DFT results

Task: estimate the vdW-DF3-opt2 result for rock-salt KCl (Fm-3m).
Answer: formation enthalpy -2.2 eV/atom
Experiment gives KCl (Fm-3m) a formation enthalpy of -104.4 kcal/mol (from solid metal and gaseous halogen).